Simulation summary

Compound  Space group  Theory  Volume [Å³/atom]
ordered AlP0.5As0.5  P3m1  SevenNet-0 (machine-learned potential)  22.1
Pt3LiPd  Cm  DFT-PBEsol  14.4